First-principles data

At the PBEsol level, trigonal GaAl₅N₆ (space group #156) shows a formation energy of -1.35 eV per atom.
At the WC level, orthorhombic ordered Cd₀.₂₅Zn₀.₇₅O (space group #38) shows a formation energy of -1.44 eV per atom.
According to PBE, orthorhombic Nd₂Co₃Al₉ (space group #63) has a formation energy of -0.52 eV per atom.
At the vdW-DF2 level, orthorhombic Sb₂GaAs₃ (space group #44) (remark: doubtful: it includes the strain energy of another functional's geometry) shows a formation energy of 0.24 eV per atom.
According to WC, monoclinic ZrTaSi₂ (space group #11) has a formation energy of -0.73 eV per atom.
At the r²SCAN level, hexagonal GaTaC₂ (space group #186) shows a formation energy of 0.14 eV per atom.
According to MS2, orthorhombic PtCu₂Al₃ (space group #42) (remark: doubtful: it includes the strain energy of another functional's geometry) has a formation energy of -0.33 eV per atom.
At the PET-OMat-S (machine-learned potential) level, orthorhombic LiAuTe (space group #63) (remark: doubtful) shows a formation energy of -0.46 eV per atom.